Computed values

With HSEsol, we obtain for PdPS (C2/c) an E_f of -0.6 eV/atom. With r2SCAN meta-GGA, we obtain for Li2AuAs (P3121) a mass density of 6.52 g/cm3 and a cohesive energy of the solid of 3.00 eV/atom. Calculations on CuTeI (P4122) with r2SCAN+rVV10 yield a magnetic moment per atom of 0.0 Bohr magnetons per atom. With r2SCAN meta-GGA, we obtain for Bi2OsSc4Sn (P4/mmm) (remark: the magnetic order is undecided) a maximum atomic magnetic moment μ_max of 0.50 μ_B, a spontaneous magnetization of 0.00 T, a magnitude of the spin polarisation P at the Fermi energy of 0.0 % and an energy advantage of parallel spin alignment over the best alternative arrangement of -2 meV per magnetic atom. Calculations on HgLi2S2 (I4/mmm) with r2SCAN meta-GGA yield a calculated lowest direct bandgap of 3.44 eV. Calculations on (ClO2F)2(Cl2)(ClF3)2 (P-1) with HSE06 hybrid DFT yield a calculated energy gap of 3.4 eV. With DFT (PBE), we obtain for F6RbSb (P6_3mc) a volume per atom of 33 A^3/atom. Calculations on AsFe2LiO6 (Pmn2_1) with r2SCAN+U yield a magnetic moment per atom of 0.0 Bohr magnetons per atom. Calculations on Mo2Fe3Si (P63/mmc) with r2SCAN meta-GGA yield a magnetic moment per atom of 1.2 Bohr magnetons per atom. Calculations on rhombohedral Co17Gd2 with r2SCAN meta-GGA yield a mass density of 9.10 g/cm3, a formation energy with respect to competing phases of -25 meV/atom, a cohesive energy of the solid of 4.71 eV/atom and a density of states at the Fermi energy of 0.86 per eV per atom. In experiments on it, the density is 8.87 g/cm³ (Th2Zn17 type, single crystal). Calculations on BCrTi (P-62m) (ISPIN = 1) with r2SCAN meta-GGA yield a calculated energy gap of 0.0 eV. With r2SCAN meta-GGA, we obtain for Li5MnN4 (P-42m) a volume per atom of 9 A^3/atom.